With ωB97M-V//ωB97X-D3(BJ), we obtain for Cl loss from HfCl2(OH)2⁺ to give HfCl(OH)2⁺ in the gas phase (remark: not checked against measurements) a fragmentation energy at 0 K of 1.52 eV.
Calculations on the formation of FeI2⁺ by gas-phase elimination of atomic I from the rearranged molecular ion FeI3⁺ with ωB97M-V//ωB97X-D3(BJ) (remark: not checked against measurements; includes a large, rough spin-orbit shift; unsure, as CCSD(T) disagrees; a ground state's spin is unsure) yield a fragmentation energy at 0 K of 1.68 eV.
With ωB97M-V//ωB97X-D3(BJ), we obtain for the gas-phase dissociation CHF2CF2CH2F⁻ (in loosely held pieces) → CHF2CFCH2F⁻ (as loosely held pieces) + F (parent molecule: 1,1,2,2,3-pentafluoropropane) (remark: not checked against measurements; the ion is at best metastable) a fragmentation energy at 0 K of 2.36 eV.
Calculations on the gas-phase dissociation BF3(NCMe)⁺ (in loosely held pieces) → BF2(NCMe) + F⁺ (NCMe: acetonitrile) with ωB97M-V//ωB97X-D3(BJ) (remark: not checked against measurements) yield a fragmentation energy at 0 K of 11.41 eV.
With ωB97M-V//ωB97X-D3(BJ), we obtain for the gas-phase dissociation SnF(OH)⁺ → Sn(OH) + F⁺ (remark: not checked against measurements) a fragmentation energy at 0 K of 12.52 eV.
With ωB97M-V//ωB97X-D3(BJ), we obtain for the gas-phase dissociation Si(allyl)Me3⁺ → Si(allyl)Me2⁺ + CH3 (remark: not checked against measurements) a fragmentation energy at 0 K of 1.52 eV.
With ωB97M-V//ωB97X-D3(BJ), we obtain for the gas-phase dissociation Hf(NH2)2(NMe2)2⁺ → Hf(NH2)2(NMe2) + NMe2⁺ (remark: not checked against measurements; a ground state's spin is unsure; the ion is taken intact, though it has a lower isomer) a fragmentation energy at 0 K of 5.82 eV.
With ωB97M-V//ωB97X-D3(BJ), we obtain for loss of neutral NCO from gas-phase Al(NCO)⁺ to give Al⁺ (remark: not checked against measurements) a fragmentation energy at 0 K of 1.81 eV.
With ωB97M-V//ωB97X-D3(BJ), we obtain for the gas-phase dissociation BCl2(OMe)⁺ → BCl2⁺ + OCH3 (remark: not checked against measurements) a fragmentation energy at 0 K of 2.10 eV.
With ωB97M-V//ωB97X-D3(BJ), we obtain for the gas-phase dissociation Hf(NMe2)2(NEtMe)⁻ → Hf(NMe2)2⁻ + NEtMe (remark: not checked against measurements; more diffuse functions might bind the anion more) a fragmentation energy at 0 K of 3.82 eV.
Calculations on loss of Cl⁻ from gaseous ScCl3(AsH3)⁻ to give ScCl2(AsH3) with ωB97M-V//ωB97X-D3(BJ) (remark: not checked against measurements; unsure, as CCSD(T) disagrees) yield a fragmentation energy at 0 K of 2.81 eV.
With ωB97M-V//ωB97X-D3(BJ), we obtain for the gas-phase dissociation InMe2(NEtMe)⁺ → InMe2⁺ + NEtMe (remark: not checked against measurements) a fragmentation energy at 0 K of 1.61 eV.
With ωB97M-V//ωB97X-D3(BJ), we obtain for the gas-phase reaction Sr(O2CH)2⁻ → Sr(O2CH) + O2CH⁻ (remark: not checked against measurements) a fragmentation energy at 0 K of 2.52 eV.
Calculations on the gas-phase dissociation GeMe(NH2)3⁺ → GeMe(NH2)2 + NH2⁺ with ωB97M-V//ωB97X-D3(BJ) (remark: not checked against measurements) yield a fragmentation energy at 0 K of 6.48 eV.
Calculations on the gas-phase dissociation PdOF⁻ → PdO + F⁻ with ωB97M-V//ωB97X-D3(BJ) (remark: not checked against measurements) yield a fragmentation energy at 0 K of 3.25 eV.
Calculations on the gas-phase dissociation SiCl3(dmp)⁺ → SiCl2(dmp)⁺ + Cl (dmp: 3-dimethylaminopropyl) with ωB97M-V//ωB97X-D3(BJ) (remark: not checked against measurements) yield a fragmentation energy at 0 K of 1.31 eV.
Calculations on the gas-phase dissociation InH(NH3)⁻ (in loosely held pieces) → InH⁻ + NH3 with ωB97M-V//ωB97X-D3(BJ) (remark: not checked against measurements) yield a fragmentation energy at 0 K of 0.16 eV.
With ωB97M-V//ωB97X-D3(BJ), we obtain for the Al(SH) + Cl⁺ dissociation channel of isolated AlCl(SH)⁺ (remark: not checked against measurements) a fragmentation energy at 0 K of 8.78 eV.
With ωB97M-V//ωB97X-D3(BJ), we obtain for [B(CF3)]⁺ → [CF3]⁺ + B (gas phase) (remark: not checked against measurements) a fragmentation energy at 0 K of 2.20 eV.
With ωB97M-V//ωB97X-D3(BJ), we obtain for the gas-phase dissociation Ge(CH2SiMe3)Cl3⁺ → GeCl3⁺ + CH2SiMe3 (remark: not checked against measurements) a fragmentation energy at 0 K of 2.36 eV.
Calculations on the gas-phase dissociation WF5(NEt2)⁺ → WF5⁺ + NEt2 with ωB97M-V//ωB97X-D3(BJ) (remark: not checked against measurements; the ion is at best metastable) yield a fragmentation energy at 0 K of 3.17 eV.
With ωB97M-V//ωB97X-D3(BJ), we obtain for anion dissociation (SnClBr⁻ → SnCl⁻ + Br, gas phase) (remark: not checked against measurements) a fragmentation energy at 0 K of 3.64 eV.
Calculations on the gas-phase dissociation dmae⁺ (rearranged) → CH2NMe2⁺ + HCHO (parent molecule: 2-dimethylaminoethoxyl radical) with ωB97M-V//ωB97X-D3(BJ) (remark: not checked against measurements) yield a fragmentation energy at 0 K of 0.85 eV.
Calculations on the gas-phase dissociation InCl2(Me-amd)⁺ → InCl(Me-amd)⁺ + Cl (Me-amd: N,N'-dimethylacetamidinato) with ωB97M-V//ωB97X-D3(BJ) (remark: not checked against measurements) yield a fragmentation energy at 0 K of 2.34 eV.